Calculated properties

We ran r²SCAN+rVV10 on a free-standing (111) film of 6 cation layers cut from monoclinic (P21/c) HfO2 (bare) (remark: not checked against measurements) and found that its effective CN in cation plane 1, numbered from the surface inward and averaged over both faces is 5.6, its effective CN in cation plane 2, numbered from the surface inward and averaged over both faces is 6.7 and its effective CN in cation plane 3, numbered from the surface inward and averaged over both faces is 6.7.